First-principles data

Crystal, Functional, Remark, "lg(k_upper / s⁻¹) at 300 °C, 100 Pa of N2"
the gas-phase reaction WOI2 → WI2 + O, a collision-limit estimate on PBE0-D3(BJ) with Lindemann falloff, not checked against measurements, -49.9